Simulation summary

- Ti5Si3B in P6_3/mcm: DFT (r2SCAN) mean Bader basin volume (Ti) 10.1 Å³, mean Bader basin volume (Si) 20.8 Å³, mean Bader basin volume (B) 12.7 Å³
- LaNiPd in Immm: DFT (r2SCAN) mean Bader basin volume (La) 21.6 Å³, mean Bader basin volume (Ni) 17.8 Å³, mean Bader basin volume (Pd) 23.4 Å³
- Li4NiWO6 in C2: r2SCAN+U mean Bader basin volume (Li) 2.9 Å³, mean Bader basin volume (Ni) 8.5 Å³, mean Bader basin volume (W) 8.3 Å³, mean Bader basin volume (O) 13.1 Å³
- BaC2O4·2H2O in P2_1/c: r2SCAN+rVV10 mean Bader basin volume (Ba) 23.6 Å³, mean Bader basin volume (H) 1.8 Å³, mean Bader basin volume (C) 4.5 Å³, mean Bader basin volume (O) 16.2 Å³